Calculated properties

When Li (Im-3m) (uniaxial strain ∥ [001]: -2.4%) is calculated with WC, the ab-plane ρ × λ is 9.677 10⁻¹⁶ Ω m² and the ρ × λ parallel to the c axis is 9.649 10⁻¹⁶ Ω m².
When Fe6Sn3SiGe2 (Immm) is calculated with LDA, the heat of formation is 0.21 eV atom⁻¹.
We ran r²SCAN on Mg₂Cd₂Zn₂Te₅S (C2) and found that its static dielectric constant is 9.6.
We ran rVV10 on ScInSb₂Se₂Te₄ (Pm) and found that its compression modulus is 34 GPa.